Simulation summary

We ran HLE17 on a neutral Cu vacancy in CoNi2CuAl4 (P4mm) (32-atom cell) and found that its density of states within about 0.4 eV of the Fermi level is 0.325 states/eV per atom, its spin polarisation near the Fermi level is 3.63 % and its largest spin moment on one atom is 0.767 μB.
We ran vdW-DF-C09 on Li4Pt3Si (R32) and found that its density of states within about 0.4 eV of the Fermi level is 0.255 states/eV per atom.
We ran PBEsol on the point defect Nb(Ga) in β-gallium selenide (P6_3/mmc) (1 out of 16) (remark: doubtful: it includes the strain energy of another functional's geometry) and found that its substitution energy is 2.27 eV.
When the (001) H2PdRb2 surface (I4/mmm) (12.7 Å thick layer) is calculated with optPBE-vdW, the ionization potential is 2.17 eV.